Calculated properties

c-boron nitride, carbon-oxygen pair (C_B–O_N), ground-state configuration in each charge state
functional: r²SCAN
remark: not checked against measurements
(+1/0) CTL above the VBM: 3.67 eV
pressure dependence of the (+1/0) level above EV, d(ET − EV)/dP: 2 meV/GPa
shift per unit pressure of the (+1/0) trap depth measured from the conduction band edge, EC − ET: 1 meV/GPa

luzonite-type Ga0.75Al0.25As, platinum dopant on an aluminum site, alloy with an ordered atomic arrangement
functional: G0W0 from r2SCAN + r2SCAN relaxation energies
remark: spin-orbit coupling matters here, and is left out; less sure for a partly filled d or f shell; a charge may not be stable; a doubtful quasiparticle; not converged with the cell's size; not checked against measurements
(+2/+1) CTL above the VBM: 0.17 eV